First-principles data

- the bcc Mo(110) / 4 atomic planes of bcc Ta(110) / bcc W(110) junction, listed from the bottom up, strained by up to 2.7%, close-packed rows parallel: PBEsol (remark: the same calculation in r2SCAN missed its lab check; an idealized interface) work of adhesion (between the lower Mo and the Ta) 6.12 J/m², Dupré work of adhesion of the Ta/upper W interface 6.52 J/m2
- SiO_ads → O_ads + Si_ads on tetragonal-phase WSi2(112), Si-terminated: RPBE//rev-vdW-DF2 (remark: not checked against measurements; the surface itself rearranges) ΔEr (each adsorbed species calculated separately) 0.12 eV
- gas-phase reaction WCl5 + H2 → WHCl4 + HCl: transition-state theory on ωB97M(2)//PBE0-D3(BJ) (remark: not checked against measurements; spin-orbit coupling is treated only roughly) base-10 logarithm of the per-molecule reaction rate in s⁻¹ at 200 °C and p(co-reactant) = 100 Pa -8.1, base-10 logarithm of the per-molecule reaction rate in s⁻¹ at 300 °C and p(co-reactant) = 100 Pa -5.9, base-10 logarithm of the per-molecule reaction rate in s⁻¹ at 400 °C and p(co-reactant) = 100 Pa -4.5
- reaction CoCl* → Co* + Cl* on Co/Si-terminated CoSi(100) precovered with 15.4 Si per nm², periodic surface cell of 1.17 square nanometres: rev-vdW-DF2 (remark: the surface itself rearranges; the layer rearranges into a higher form than its reference, and a lower one may exist) d(Co–Cl) at the transition state for the bond being cleaved 2.86 Å, imaginary frequency of the transition state (magnitude, rigid slab) 47 cm^-1, Bader charge on the adsorbate in the transition state (net) -1.26 e, ZPE(TS) − ZPE(reactant state) -0.01 eV